At the r²SCAN+rVV10 level, P42/nmc tetragonal HfO2 containing 6.25% aluminum and 3.12% tungsten on the metal sites (unstressed, disorder represented by a single Hf29Al2WO64 quasirandom cell) (remark: the tetragonal cell is distorted, and is tetragonal only on average) shows a CN_eff(O) of 3.1 and an average bond length of O of 2.088 Å.